| crystal | symmetry | method | calculated electronic band gap [eV] |
|---|---|---|---|
| TaWSi3C5 | P3m1 | optB88-vdW | 0.0 |
| Zr2S2SeTe | Cm | r2SCAN+rVV10 | 0.2 |